Calculated properties

We ran DFT-r2SCAN on SrLaNi8B2 (space group P6/mmm, No. 191) and found that its magnetic moment is 0.00 μB per atom.
When Gd2SiO5 (space group P21/c) is calculated with an estimate of Ce³⁺'s light (r2SCAN+U ΔSCF and a learned potential's force constants), the estimated Ce³⁺ Stokes shift is 0.37 eV and the estimated PL linewidth of each Ce(III) doublet component at T = 300 K is 252 meV.
When HfPd2 (space group I4/mmm) is calculated with DFT-r2SCAN, the mass per unit volume is 12.87 g/cm³, the E<sub>compound</sub> − E<sub>competing</sub> phases is 9 meV/atom, the energy of cohesion is 5.67 eV atom⁻¹ and the electronic DOS g(E<sub>F</sub>) is 0.58 per eV per atom.
When Zr<sub>4</sub>PtCu (space group I422) is calculated with DFT-r2SCAN, the shear modulus μ is 26 GPa and the Young's modulus is 72 GPa.
When La<sub>2</sub>Ni<sub>4</sub>GeSb<sub>3</sub> (space group P-4m2) is calculated with DFT-r2SCAN, the mass per unit volume is 8.13 g/cm³, the E<sub>compound</sub> − E<sub>competing</sub> phases is 13 meV/atom, the energy of cohesion is 4.55 eV atom⁻¹ and the electronic DOS g(E<sub>F</sub>) is 0.49 per eV per atom.
When Ni<sub>16</sub>Sn<sub>15</sub>MoO<sub>48</sub> (space group P1) is calculated with r2SCAN+U (remark: the magnetic order is undecided), the largest atomic magnetic moment is 1.71 μ_B, the saturation magnetic polarisation J<sub>s</sub> is 0.24 T and the lowest energy among non-FM spin configurations, referenced to FM is -14 meV per magnetic atom.
We ran DFT-PBEsol on NdGa (space group Cmcm) and found that its ⟨γ⟩_Wulff is 0.94 J m-2, its percentage of total facet area from the dominant form in the equilibrium morphology is 44 %, its flatness of the Wulff construction is 1.32, its degree of elongation of the equilibrium particle shape is 1.06, its ECS sphericity is 0.89 and its nanoparticle formation energy (size 5 nm) is -0.399 eV atom⁻¹.
We ran DFT-r2SCAN on the (100) surface of LaCuGa3 (space group I4mm) and found that its γ<sub>surf</sub> is 1.14 J m-2.
When Bi4Te3Se3 (space group R3m) is calculated with r2SCAN+rVV10, the magnetic moment is 0.00 μB per atom.
When Ba<sub>2</sub>Sr<sub>2</sub>Au<sub>3</sub> (space group I2<sub>1</sub>3) is calculated with r2SCAN+rVV10, the degree of elongation of the equilibrium particle shape is 1, the flatness of the Wulff construction is 1, the ⟨γ⟩_Wulff is 0.615 J m-2, the nanoparticle formation energy (size 5 nm) is -0.507 eV atom⁻¹ and the ECS sphericity is 0.98.
When the (0001) ZrSeS surface (space group P3m1) is calculated with HSE06, as a correction to r2SCAN+rVV10, the HSE06 ionisation potential (IP) is 6.43 eV and the EA (HSE06) is 5.07 eV.
We ran DFT-r2SCAN on 211 MAX phase Cr<sub>2</sub>AlC and found that its largest atomic magnetic moment is 1.32 μ_B, its saturation magnetic polarisation J<sub>s</sub> is 0.00 T, its magnitude of the spin polarisation P at the Fermi energy is 0.00 % and its lowest energy among non-FM spin configurations, referenced to FM is -74.5 meV per magnetic atom.
We ran DFT-r2SCAN on the (01-15) ScAlCO surface (space group R-3m) and found that its γ<sub>surf</sub> is 1.69 J m-2.
We ran r2SCAN+rVV10 on the (310) BiSc<sub>3</sub>Te<sub>2</sub> surface (space group Cmcm) and found that its γ<sub>surf</sub> is 0.88 J m-2.
We ran r2SCAN+U+rVV10 on the (100) surface of Ba2CuScO4 (space group P4/mmm) and found that its γ<sub>surf</sub> is 1.12 J m-2.
When Rb<sub>2</sub>Cu<sub>2</sub>ZrS<sub>4</sub> (space group C2/m) is calculated with DD-r2SCANH with spin-orbit coupling, the bandgap difference (lowest direct − fundamental, DD-r2SCANH) is 0.00 eV.